First-principles data

formula	case	functional	remark	smaller reactive C-N separation at the transition state [Å]	longer of the two reacting C-N distances at the TS [Å]	smaller reactive Hf-N separation at the transition state [Å]	longer of the two reacting Hf-N distances at the TS [Å]
amorphous Si3N4 with 4.3×10¹⁴ cm⁻² NH2 and 4.3×10¹⁴ cm⁻² NH	reaction N-[C4H8O]* + Hf(NMe2)4 → N-Hf(NMe2)3* + [C4H8O]NMe2* (Hf(NMe2)4 = tetrakis(dimethylamido)hafnium) at a full inhibitor layer of butanal (bound by butanal → C4H8O*; 0.9 per nm²), 1.16 nm² supercell	r2SCAN+rVV10	one patch of a glass that a learned potential made; the slab has a lower form	2.72	3.15	2.12	2.24